DFT results

[transition-state theory on r²SCAN+rVV10 (no better than guessing on published processes)] pristine W(110) compared with an amorphous Si₃N₄ surface carrying 4.3 NH₂ and 4.3 NH groups per nm², initial uptake of Mo(C6H6)2 after the inhibitor acetic acid (100 Pa; a full layer wherever it stays), precursor pressure of 10 Pa (remark: this method missed its lab check on sticking probabilities; first steps on ideal surfaces, not a film's selectivity; one patch of a glass that a learned potential made; the slab has a lower form; this approach missed its lab check on selectivity; uptake on Si3N4 is rough; uptake on W(110) is rough): log10 of the ratio of the uptake rate on W(110) to that on Si₃N₄ at 250 °C = -10.2, log10 of the ratio of the uptake rate on W(110) to that on Si₃N₄ at 350 °C = -9.2